Calculated properties

* rhombohedral barium zincate (BaZnO₂) [R3̄m], at 2 GPa: revPBE0 theoretical electronic band gap 4.71 eV
* tetragonal ScZr₂ZnN [P4/mmm]: r2SCAN+D3(BJ)+SOC theoretical electronic band gap 0.00 eV
* orthorhombic WAlSe₄ [Cmmm]: HSE03 theoretical electronic band gap 0.00 eV
* trigonal Ru₂Ni [P3̄m1], +1.6% equibiaxial strain in (0001): HISS theoretical electronic band gap 0.00 eV